{"compound": "near-interface dangling-bond defect on a C atom bonded to three Si atoms, in SiO₂ on the polar (0001)/(000-1) surfaces of 4H-SiC", "system": "0.8 Å into the 4H-SiC from interface 2, the C face, (000-1), of 4H-SiC against SiO2, total charge +1, reaction: among the atoms of C-H + H on an anion, a step that breaks C-H and C-H and forms H-H", "method": "HISS", "remark": "one path at one site in one model; the same calculation in HSE06 missed its lab check", "energy of the initial state relative to the neutral dangling bond alone, H2 in the gas and a hole at the valence edge of 4H-SiC [eV]": -2.09, "energy of the final state relative to the neutral dangling bond alone, H2 in the gas and a hole at the valence edge of 4H-SiC [eV]": 0.10}